[rev-vdW-DF2//r²SCAN+rVV10] silver (111) surface, bare before adsorption, with 10.4 × 10¹⁴ Cl atoms/cm² adsorbed, removal of one surface atom as Ag(g), 0.86 nm² cell (remark: not checked against measurements; a rebuilt layer, which a real surface needn't reach; an upper bound): ΔE_rem (minimum over sites found, any ligands supplied by the surface) = 2.90 eV
[rev-vdW-DF2//r²SCAN+rVV10] Ge(100) slab with H surface coverage of 6.3 atoms per square nanometre, built from the bare p(2×2) surface with buckled dimers, removal of one surface atom as GeH4(g), 1.28 nm² cell (remark: not checked against measurements; an upper bound): ΔE_rem (minimum over sites found, any ligands supplied by the surface) = 3.40 eV
[r²SCAN+rVV10] InGaZnO₄ (amorphous, initially bare) after 2-for-1 substitution of F for O at 7.7 O sites per square nanometer, removal of one surface atom as ZnF2(g), 1.16 nm² cell (remark: not checked against measurements; a rebuilt layer, which a real surface needn't reach; an upper bound; one patch of a glass that a learned potential made): ΔE_rem (minimum over sites found, any ligands supplied by the surface) = 3.87 eV
[rev-vdW-DF2//r²SCAN+rVV10] Si(110), with one H on each top Si atom, after replacing 4.8 H per nm² by Cl, removal of one surface atom as SiCl(g), 1.25 nm² cell (remark: not checked against measurements; an upper bound): ΔE_rem (minimum over sites found, any ligands supplied by the surface) = 5.04 eV
[RPBE//r²SCAN+rVV10] La₂O₃ (0001) facet (hexagonal phase, hydroxylated with OH, rearranged) after an areal HCl uptake of 6.7 nm⁻², removal of one surface atom as LaCl3(g), 1.20 nm² cell (remark: not checked against measurements; a rebuilt layer, which a real surface needn't reach; an upper bound): ΔE_rem (minimum over sites found, any ligands supplied by the surface) = 2.92 eV
[rev-vdW-DF2//r²SCAN+rVV10] initially bare Mo(110), after adsorbing 10.7 Cl per nm², removal of one surface atom as MoCl(g), 0.84 nm² cell (remark: not checked against measurements; an upper bound): ΔE_rem (minimum over sites found, any ligands supplied by the surface) = 6.68 eV
[RPBE//r²SCAN+rVV10] aluminum (100) surface, bare before adsorption, with 3.1 × 10¹⁴ Cl atoms/cm² adsorbed, removal of one surface atom as AlCl3(g), 1.27 nm² cell (remark: not checked against measurements; a rebuilt layer, which a real surface needn't reach; an upper bound): ΔE_rem (minimum over sites found, any ligands supplied by the surface) = 0.72 eV
[rev-vdW-DF2//r²SCAN+rVV10] fluorinated monoclinic-phase ZrO₂(1̄11) in a rearranged configuration carrying F, with O atoms replaced at an areal density of 2.3 nm⁻², each by 2 F, removal of one surface atom as ZrF4(g), 1.33 nm² cell (remark: not checked against measurements; a rebuilt layer, which a real surface needn't reach; an upper bound): ΔE_rem (minimum over sites found, any ligands supplied by the surface) = 2.04 eV
[RPBE//r²SCAN+rVV10] platinum (111) surface, bare before adsorption, with 11.2 × 10¹⁴ Cl atoms/cm² adsorbed, removal of one surface atom as PtCl4(g), 0.80 nm² cell (remark: not checked against measurements; a rebuilt layer, which a real surface needn't reach; an upper bound): ΔE_rem (minimum over sites found, any ligands supplied by the surface) = 0.71 eV
[r²SCAN+rVV10] hydroxylated wurtzite ZnO(0001), with 5.6 bridging OH per nm², after adsorbing 7.4 HF per nm², removal of one surface atom as ZnF2(g), 1.08 nm² cell (remark: not checked against measurements; a rebuilt layer, which a real surface needn't reach; an upper bound; the polar slab has an unscreened field): ΔE_rem (minimum over sites found, any ligands supplied by the surface) = 4.22 eV
[RPBE//r²SCAN+rVV10] reconstructed, initially clean β-Si₃N₄(0001) slab with 3 Cl substituted for each of 2.7 N atoms per nm², removal of one surface atom as SiCl4(g), 1.50 nm² cell (remark: not checked against measurements; a rebuilt layer, which a real surface needn't reach; an upper bound): ΔE_rem (minimum over sites found, any ligands supplied by the surface) = 1.59 eV
[r²SCAN+rVV10] initially bare anatase TiO2(101), after replacing 5.2 O per nm² by 2 Cl each, removal of one surface atom as TiCl4(g), 1.16 nm² cell (remark: not checked against measurements; an upper bound): ΔE_rem (minimum over sites found, any ligands supplied by the surface) = 2.00 eV
[RPBE//r²SCAN+rVV10] InP(110) slab, initially bare, with F surface coverage of 2.7 atoms per square nanometre, removal of one surface atom as PF3(g), 1.47 nm² cell (remark: not checked against measurements; a rebuilt layer, which a real surface needn't reach; an upper bound): ΔE_rem (minimum over sites found, any ligands supplied by the surface) = 0.96 eV
[HSE06//r²SCAN+rVV10] rearranged bare monoclinic HfO₂(001) after adsorption of 5.7 HCl/nm², removal of one surface atom as H2O(g), 1.05 nm² cell (remark: not checked against measurements; a rebuilt layer, which a real surface needn't reach; an upper bound): ΔE_rem (minimum over sites found, any ligands supplied by the surface) = 1.31 eV
[r²SCAN+rVV10] nickel (110) surface, bare before adsorption, with 5.9 × 10¹⁴ H atoms/cm² adsorbed, removal of one surface atom as Ni(g), 0.68 nm² cell (remark: not checked against measurements; an upper bound; its electronic state is in doubt): ΔE_rem (minimum over sites found, any ligands supplied by the surface) = 5.38 eV
[rev-vdW-DF2//r²SCAN+rVV10] initially bare bixbyite Y2O3(111), after adsorbing 1.5 HCl per nm², removal of one surface atom as H2O(g), 1.94 nm² cell (remark: not checked against measurements; an upper bound): ΔE_rem (minimum over sites found, any ligands supplied by the surface) = 3.21 eV
[r²SCAN+rVV10] initially pristine TiN (100), with 5.6 N per nm² replaced by O, removal of one surface atom as TiO2(g), 0.71 nm² cell (remark: not checked against measurements; an upper bound): ΔE_rem (minimum over sites found, any ligands supplied by the surface) = 10.68 eV
[HSE06//r²SCAN+rVV10] Si0.5Ge0.5(100)-(2×1), with one H on each dimer atom, after adsorbing 3.3 O per nm², removal of one surface atom as SiO(g), 1.23 nm² cell (remark: not checked against measurements; a rebuilt layer, which a real surface needn't reach; an upper bound; one random arrangement of the alloy): ΔE_rem (minimum over sites found, any ligands supplied by the surface) = 4.01 eV
[r²SCAN+rVV10] GaN(0001) with 75% of the surface Ga atoms terminated by OH and 25% by H₂O, after adsorption of 3.8 HCl/nm², removal of one surface atom as NH3(g), 1.05 nm² cell (remark: not checked against measurements; a rebuilt layer, which a real surface needn't reach; an upper bound; the polar slab has an unscreened field; the starting surface has a lower form): ΔE_rem (minimum over sites found, any ligands supplied by the surface) = 2.49 eV
[r²SCAN+rVV10] ruthenium (0001) surface, bare before adsorption, with 11.9 × 10¹⁴ N atoms/cm² adsorbed, removal of one surface atom as Ru(g), 0.76 nm² cell (remark: not checked against measurements; a rebuilt layer, which a real surface needn't reach; an upper bound): ΔE_rem (minimum over sites found, any ligands supplied by the surface) = 8.11 eV
[rev-vdW-DF2//r²SCAN+rVV10] initially bare diamond(100), with symmetric dimers (2×1), after adsorbing 7.9 O per nm², removal of one surface atom as CO2(g), 1.01 nm² cell (remark: not checked against measurements; a rebuilt layer, which a real surface needn't reach; an upper bound; its electronic state is in doubt; r2SCAN+rVV10's magnetism here may be an artefact): ΔE_rem (minimum over sites found, any ligands supplied by the surface) = 3.59 eV
[RPBE//r²SCAN+rVV10] rearranged form of bare C54-TiSi2(001), after adsorbing 7.7 Cl per nm², removal of one surface atom as TiCl4(g), 1.57 nm² cell (remark: not checked against measurements; a rebuilt layer, which a real surface needn't reach; an upper bound): ΔE_rem (minimum over sites found, any ligands supplied by the surface) = -1.36 eV
[RPBE//r²SCAN+rVV10] fluorinated α-Al₂O₃(0001) (15.3 bridging F nm⁻²) after exchange of 2.2 O nm⁻² for 2 F apiece, removal of one surface atom as AlF3(g), 1.37 nm² cell (remark: not checked against measurements; a rebuilt layer, which a real surface needn't reach; an upper bound): ΔE_rem (minimum over sites found, any ligands supplied by the surface) = 1.85 eV
[r²SCAN+rVV10] initially bare Cu(110), after adsorbing 5.6 Cl per nm², removal of one surface atom as CuCl(g), 0.72 nm² cell (remark: not checked against measurements; an upper bound): ΔE_rem (minimum over sites found, any ligands supplied by the surface) = 4.40 eV